Calculations on hexagonal AlTi4C2Se [P-6m2, #187] with SevenNet-l3i5 (machine-learned potential) yield a Voigt–Reuss–Hill shear modulus of 73.89 GPa, a Young's modulus (Voigt–Reuss–Hill average) of 187.6 GPa, a C11 of 236.7 GPa, a C12 of 87.11 GPa, a C13 of 84.72 GPa and a C33 of 234.4 GPa.
Calculations on FePdCu2 [P4mm] (+1% uniaxial strain along [100]) with DFT-PBEsol yield a magnetization M of 0.74 μB per atom.
Calculations on trigonal diyttrium triselenide (Y2Se3) [P-3m1, #164] with DFT (LDA) yield a ΔHf of -1.81 eV per atom.
With optB88-vdW, we obtain for TiGeAs [I4mm] a lowest zone-centre optic mode frequency (negative when imaginary) of 106.3 cm^-1.
Calculations on Rh2Ni3 [I4/mmm] with DFT (r2SCAN) yield a density of states within about 0.2 eV of the Fermi energy of 0.953 states/eV per atom, an electron spin polarization in an energy window around EF of -57.38 % and a maximum spin magnetic moment on a single atom of 0.936 μ_B.
With DFT-PBEsol, we obtain for Al5As3Sb2 [Imm2] a K0 of 63 GPa.
With DD-PBE0, we obtain for monoclinic Zn2SrBa3As2Sb2 [Pm, #6] a calculated band-gap energy of 0.95 eV.
With hybrid DFT (HSE06), we obtain for Zn5S4Te [I-4] a calculated band-gap energy of 2.96 eV.
With hybrid DFT (HSE06), we obtain for SrLaAuGa [F-43m] a K0 of 49 GPa.
Calculations on Ca6Te2Se3 [C2/m] with N12-SX yield a calculated Eg (direct) of 1.085 eV.
Calculations on MgSbO2F [P21/m] (+2% uniaxial strain along [001]) with r2SCANh yield a calculated band-gap energy of 4.42 eV.
With DFT (r2SCAN), we obtain for orthorhombic V-Sn compound VSn [Cmmm, #65] an a-axis lattice constant of 5.435 Å, a unit-cell parameter b of 9.416 Å, a c lattice constant of 4.621 Å, a crystallographic density Dx of 7.147 g/cm³, an average nearest-neighbour interatomic distance of 2.743 Å and a mean separation ⟨d⟩ between vanadium and its 10 closest neighbors of 2.748 Å.
Calculations on tetragonal BiAgOTe [P4/nmm, #129] with SevenNet-l3i5 (machine-learned potential) yield a C44 of 14.63 GPa, a Voigt-Reuss-Hill Poisson ratio ν_VRH of 0.365, a longitudinal acoustic velocity (polycrystalline average) of 3.271 km/s, a transverse elastic wave velocity in the polycrystal of 1.506 km/s and a θD from elastic constants of 180.9 K.
Calculations on tetragonal YGe2TaO8 [I-4m2, #119] with hybrid DFT (HSE06) yield a calculated band-gap energy of 5.32 eV.
Calculations on Ga2SSe2 [Imm2] with PET-OMAD-S (machine-learned potential) yield a volume per atom of 23.5 Å3/atom.
Calculations on monoclinic InSbF6 [C2/m, #12] with SevenNet-l3i5+D3(BJ) (machine-learned potential) yield a ΔHf of -2.44 eV per atom.